Computed values

Task: estimate the binary-encounter-Bethe (BEB) theory on G0W0 levels//ωB97X-D3(BJ) result for gaseous MoCpMe(CO) (name: carbonyl(cyclopentadienyl)(methyl)molybdenum) (remark: not checked against measurements; a ground state's spin is unsure).
Answer: total electron-impact ionization cross section at 50 eV 24.0 Å², total electron-impact ionization cross section at 70 eV 25.1 Å², total electron-impact ionization cross section at 100 eV 24.3 Å², total electron-impact ionization cross section at 200 eV 19.2 Å², total electron-impact ionization cross section at 500 eV 11.3 Å² and total electron-impact ionization cross section at 1000 eV 6.84 Å²

Q: What does binary-encounter-Bethe (BEB) theory on G0W0 levels//ωB97X-D3(BJ) give for gaseous WO(OH)2 (name: dihydroxooxotungsten) (remark: not checked against measurements)?
A: The total electron-impact ionization cross section at 50 eV is 10.0 Å², the total electron-impact ionization cross section at 70 eV is 10.8 Å², the total electron-impact ionization cross section at 100 eV is 10.8 Å², the total electron-impact ionization cross section at 200 eV is 8.99 Å², the total electron-impact ionization cross section at 500 eV is 5.51 Å² and the total electron-impact ionization cross section at 1000 eV is 3.41 Å².